{"formula": "4H-CSi", "case": "vanadium-on-Si substitution neighboring the Si vacancy, 4H polytype, charge -2, spin 1/2, on the hexagonal site of Si and the quasi-cubic site of Si, about C1 symmetry, nucleus: C with 4 Si at 1.88 to 1.91 Å, 2.93 Å from the atom with the most spin", "xc": "PBEsol on HSE06 geometries", "remark": "the ground state is unsure", "isotropic ¹³C hyperfine coupling a [MHz]": 9.62, "axial ¹³C hyperfine coupling b (A∥ = a + 2b) [MHz]": 5.77, "net spin on the atom (in its Voronoi cell) [electrons]": 0.050}
{"formula": "diamond (C)", "case": "substitutional Sb dopant, charge 0, spin 1/2, about C3v symmetry, nucleus: C with 4 C at 1.52 to 1.57 Å, 2.58 Å from the atom with the most spin, mean of 3 alike", "xc": "HSE", "remark": "the cell is far too small for this state", "isotropic ¹³C hyperfine coupling a [MHz]": 37.4, "axial ¹³C hyperfine coupling b (A∥ = a + 2b) [MHz]": -0.19, "net spin on the atom (in its Voronoi cell) [electrons]": 0.017, "net s spin on the atom (in its PAW sphere) [electrons]": 0.004}